First-principles data

reaction 3 Al(CH3)3(g) + TiI4(g) → Al3Ti(s) + 5/2 C2H6(g) + 4 CH3I(g); ωB97M(2) with measured sublimation enthalpies and rev-vdW-DF2's formation energy of the solid (remark: the same calculation in ωB97M-V missed its lab check); reaction enthalpy at 298 K 1.84 eV
reaction Ru(dmbd)(CO)3(g) + 3 CH3OH(g) → Ru(s) + dmbd(g) + 3/2 CO2(g) + 3 HCHO(g) + 3/2 CH4(g), dmbd: 2,3-dimethylbutadiene; CCSD(T) with measured sublimation enthalpies; reaction enthalpy at 298 K 1.00 eV